According to r2SCAN+rVV10, the reaction Sn-O + HF → Sn-F + H-O of one molecule with one Sn-O bond in amorphous ZnSnO3 (at one 1.96 Å bond picked as typical, with the attacked Sn bonded to 5 O, and the leaving O to 1 Sn and 2 Zn at angles of 110° and 112° to the bond, in the product) (remark: a learned potential made the glass; other bonds change too; the molecule falls apart with no barrier; the attacked bond doesn't fully break) has a distance from the attacked Sn to the leaving O of 2.06 Å, a distance from the attacked Sn to the molecule's F of 1.99 Å, a distance from the molecule's F to the transferred H of 3.35 Å and a distance from the leaving O to the transferred H of 0.99 Å.
According to r2SCAN+rVV10, the reaction Sn-O + NH3 → Sn-NH2 + H-O of one molecule with one Sn-O bond in amorphous SnO2 (at one 2.06 Å bond picked as typical, with the attacked Sn bonded to 5 O, and the leaving O to 3 Sn at angles of 119° and 131° to the bond, in the product) (remark: a learned potential made the glass; other bonds change too) has a distance from the attacked Sn to the leaving O of 3.01 Å, a distance from the attacked Sn to the molecule's N of 2.27 Å, a distance from the molecule's N to the transferred H of 2.23 Å and a distance from the leaving O to the transferred H of 1.03 Å.